First-principles data

Crystal & Symmetry & Case & Theory & Remark & Result \\
\hline
tetragonal Au-Ag-Al compound Au2AgAl(110) slab & No. 123 & slab thickness = 6.6 Å & LDA (VWN) & doubtful & density of states within about 0.2 eV of the Fermi energy 0.284 states/eV per atom \\
trigonal Ag-Cu compound Ag2Cu & No. 156 & point defect Pt_Ag (site 6 of 6), site fraction 1/24 & mTASK & - & density of states within about 0.4 eV of the Fermi energy 0.244 states/eV per atom \\
Y4SiSe3 & I4/mmm & neutral Si-on-Se antisite (site 2 of 2), 32-atom cell, from the pure elements & r2SCAN+SOC & - & E_f 1.98 eV \\
tetragonal Ti-Pd-Cu compound Ti2PdCu2 & No. 129 & point defect V_Ti (q = 0) (10-fold site), 40-atom cell, chemical potentials of the pure elements & r2SCAN meta-GGA & doubtful & E_f 2.62 eV \\
orthorhombic TiNbO4 (titanium niobium oxide) & No. 51 & (100) surface, slab thickness = 5.8 Å & r2SCAN meta-GGA & - & net magnetic moment μ 0.06 μ_B/atom \\
NbS2 & P42/mnm & - & DFT (PBEsol) & - & average volume per atom 19.8 Å^3/atom \\
TiSi3O8 & P3 & neutral Si interstitial, 36-atom cell, from the pure elements & SOGGA & doubtful: it includes the strain energy of another functional's geometry & E_f 3.25 eV \\
cubic Hf3AuN (hafnium gold nitride) & No. 221 & - & r2SCAN meta-GGA & - & theoretical bandgap energy 0.00 eV \\
Sc2Ni6Si (scandium nickel silicide) & - & (0001) slab, ~11 Å thick, indexed on the ordered crystal's axes, outermost Ni replaced by Pt & rev-vdW-DF2 & - & E_vac − E_F 5.05 eV \\
AsP5 & - & point defect P_As (q = 0) in a sheet, supercell size: 30 atoms & LAK & doubtful & electron affinity χ 4.00 eV \\
orthorhombic Sr2Rh4InAs3 (strontium rhodium indium arsenide) & No. 21 & point defect Pt_Rh (site 2 of 3), site fraction 1/12 & r2SCAN meta-GGA & - & lattice constant a 6.040 Å; unit-cell parameter b 6.085 Å; cell length c 10.56 Å; average distance from the dopant site to its 4 nearest neighbors 2.579 Å; volumetric strain based on volume per atom 0.578 % \\
CGaTi2 MAX phase & No. 194 & vanadium-for-Ti substitution, site fraction 1/16 & SevenNet-0 (machine-learned potential) & - & ΔE_sub 0.65 eV \\
Pt3AgZn2 & P4/mmm & neutral Ag-on-Pt antisite (next to 4 Pt and 8 Zn), 24-atom cell, from the pure elements & AM05 & doubtful: it includes the strain energy of another functional's geometry & E_f 0.72 eV \\
monoclinic Mg2CdZnO4 (magnesium cadmium zinc oxide) & No. 6 & point defect Ag_Cd (site 1 of 2), site fraction 1/4 & HSE06 hybrid DFT & doubtful & theoretical widest band gap in the vicinity of the Fermi level 1.106 eV \\
tetragonal Ba-Mg-Au-Zn compound BaMg2AuZn & No. 107 & - & optB88-vdW & doubtful: it includes the strain energy of another functional's geometry & heat of formation -0.46 eV/atom \\
tetragonal BLiMgN2 & No. 119 & point defect Mg_i (q = 0), supercell size: 45 atoms & HSE06 hybrid DFT & - & theoretical widest band gap in the vicinity of the Fermi level 2.575 eV; theoretical energy gap between occupied and unoccupied states 1.185 eV \\